First-principles data

| Formula | Symmetry | Case | Theory | Remark | Classical capture barrier from the configuration-coordinate curves (electron capture at charge -2) [eV] | Marcus capture barrier (electron capture at charge -2) [eV] |
|---|---|---|---|---|---|---|
| monoclinic HfO2 | P21/c | interstitial B, net spin 1 μB at charge -2 and 0 μB at charge -3, in a metastable form at charge -2 | HISS | one charge is never the lowest (negative U); such barriers missed their lab check, and real ones can be far lower | 0.04 | 0.04 |